DFT results

Calculations on ordered Ba$_{0.5}$Sr$_{0.5}$S (R$\bar{3}$m, #166) with r2SCAN+rVV10 yield a modulus of rigidity of 30.4 GPa, a Young's modulus of 75.8 GPa, a negative ratio of transverse to axial strain of 0.25, a mass per unit volume of 4.02 g/cm³, a K of 50.0 GPa and an elastic anisotropy index Aᵁ of 0.77.